First-principles data

* C on O's site near the interface of amorphous SiO2 on β-Ga2O3(-201), distance into β-Ga₂O₃ from interface 1: 3.2 Å: r²SCAN (remark: one site in one model; a metastable level in HSE06; includes a wider rearrangement of the stack; the same calculation in HSE06 missed its lab check) transition level above valence band of β-Ga2O3 (+3/+2) 1.05 eV, transition level above valence band of β-Ga2O3 (+2/+1) 2.27 eV
* O vacancy with added N near the interface of amorphous Al₂O₃ on β-Ga₂O₃(-201), 0.7 Å deep in a-Al₂O₃, measured from interface 2: r²SCAN (remark: one site in one model; a metastable level in HSE06; includes a wider rearrangement of the stack; an unsure charge correction; the same calculation in HSE06 missed its lab check) transition level above valence band of β-Ga2O3 (+5/+4) 1.04 eV